crystal  space group  case  theory  remark  lowest principal value of the elastic dipole tensor for q = +1, EF = E_VBM (positive = expansive) [eV]  intermediate principal value of the force dipole tensor (elastic dipole, positive for dilation of the crystal) in the +1 charge state, EF at the valence band top [eV]  largest eigenvalue of the defect force-dipole tensor at charge +1, with the Fermi level at the valence band edge (positive when the defect expands the lattice) [eV]
bixbyite indium oxide  Ia-3  H_i, ground-state structure at each charge state q  DD-r2SCAN  not checked against measurements  3.0  3.7  5.4